DFT results

Compound	Case	Theory	Remark	gas-phase electronic term ΔE‡_gas of the Gibbs energy of activation at 25 °C [kJ mol⁻¹]	ΔΔG‡_solv (continuum model, 25 °C) [kJ mol⁻¹]	ΔZPE‡ at 25 °C [kJ mol⁻¹]	Thermal enthalpy part of the Gibbs energy barrier at 25 °C [kJ mol⁻¹]	Entropy term (-TΔS) of the free energy barrier at 25 °C [kJ mol⁻¹]
Ge-H bond cleavage in GeH(SiH3)2-H (SiGe cluster model) by aqueous OH⁻	3 further explicit waters, etchant at 1 mol/L, direct path with no adduct	ωB97M-V/SMD//B3LYP-D4	this method missed its lab check; ωB97M-V's barriers for Ge and SiGe are far above those from measured etch rates	38.6	41.1	-5.1	0.8	50.1
OH⁻-mediated Si–O bond scission in the SiO2 model cluster Si(OH)3-OSi(OH)3 in water	2 further explicit waters, etchant at 1 mol/L, associative path	ωB97M-V/SMD//B3LYP-D4	this method missed its lab check	27.7	16.9	-4.4	-3.1	6.9
aqueous reaction between the HF2⁻ anion and Si(CH2SiH3)2(OH)-CH2SiH3 (a cluster analogue of SiC or SiCO) that breaks the Si–C linkage	3 further explicit waters, etchant at 1 mol/L, associative path	ωB97M-V/SMD//B3LYP-D4	this method missed its lab check	-4.2	103.5	3.8	0.6	51.1
aqueous cleavage of the Si-O bond of SiH-O at a corner of the cage Si4O6, whose other corners bear H (a cluster model of hydrogen silsesquioxane) by water (helped by H3PO4)	3 further explicit waters, etchant at 1 mol/L, associative path	ωB97M-V/SMD//B3LYP-D4	this method missed its lab check; a lower path may exist	-10.9	1.9	7.7	0.4	56.3
the aqueous cleavage of the Si-N bond of Si(OH)3-NHSiF3 (a cluster model of silicon nitride) by acid hydrolysis with H3O⁺	3 further explicit waters, etchant at 1 mol/L, associative path	ωB97M-V/SMD//B3LYP-D4	this method missed its lab check; probably too high, as the hydronium must stay beside the bond; ωB97M-V's Si-N barriers are far below those from measured etch rates	-30.9	43.4	12.2	-2.1	58.4
cleavage of the Si–O bond in Si(CH3)2(OH)-OSi(OH)3, a molecular model of low-k organosilicate glass, by the OH⁻ ion in water	3 further explicit waters, etchant at 1 mol/L, associative path	ωB97M-V/SMD//B3LYP-D4	this method missed its lab check	73.4	-6.1	2.5	-4.2	11.5
Si(OH)3-NH2 + H3O⁺ acid hydrolysis reaction in water (Si–N cleavage, silicon nitride cluster model)	6 further explicit waters, etchant at 1 mol/L, associative path	ωB97M-V/SMD//B3LYP-D4	this method missed its lab check; ωB97M-V's Si-N barriers are far below those from measured etch rates	20.0	8.4	-6.0	-2.5	4.8
the aqueous cleavage of the Si-N bond of Si(OH)3-NH2 (a cluster model of silicon nitride) by HF with H3O⁺	3 further explicit waters, etchant at 1 mol/L, its parts already together, associative path	ωB97M-V/SMD//B3LYP-D4	this method missed its lab check; ωB97M-V's Si-N barriers are far below those from measured etch rates	76.9	-37.9	-10.8	2.5	-6.1
Si-O cleavage by aqueous HF/CH3COOH in a Si(OH)3-OSi(OH)3 cluster representing SiO2	3 further explicit waters, etchant at 1 mol/L, its parts already together, associative path	ωB97M-V/SMD//B3LYP-D4	this method missed its lab check	-35.6	2.3	15.8	-6.5	72.8
the aqueous cleavage of the Si-O bond of Si(OH)2F-OSiH3 (a cluster model of SiO2) by F⁻	3 further explicit waters, etchant at 1 mol/L, associative path	ωB97M-V/SMD//B3LYP-D4	this method missed its lab check	36.2	28.5	-4.3	-3.5	5.1
the aqueous cleavage of the Si-O bond of Si(OH)3-OSiH3 (a cluster model of SiO2) by HF2⁻	1 further explicit water, etchant at 1 mol/L, associative path	ωB97M-V/SMD//B3LYP-D4	this method missed its lab check; with so few waters the separated reactants lie too high, so the etchant seems too reactive	-101.4	73.5	13.7	-2.4	55.0
the aqueous cleavage of the Ge-O bond of Ge(OH)3-OSiH3 (a cluster model of SiGe's oxide) by OH⁻	3 further explicit waters, etchant at 1 mol/L, associative path	ωB97M-V/SMD//B3LYP-D4	this method missed its lab check	41.1	-5.8	-4.8	0.0	-1.2